{"formula": "BaGe2PN5", "sg": "P212121", "case": "wavelength: 205, thickness: 2000, diameter: 50, bias: 3, gap: HSE06, bands: semilocal", "xc": "AMSET (on r2SCAN's bands)", "mobility of electrons in the photodiode [cm²/(V s)]": 92.1, "mobility of holes in the photodiode [cm²/(V s)]": 10.3}
{"formula": "CsGaSb4", "sg": "Pnma", "case": "wavelength: 670, thickness: 2000, diameter: 20, bias: 3, gap: HSE06, bands: semilocal", "xc": "AMSET (on r2SCAN's bands)", "mobility of electrons in the photodiode [cm²/(V s)]": 458.9, "mobility of holes in the photodiode [cm²/(V s)]": 61.8}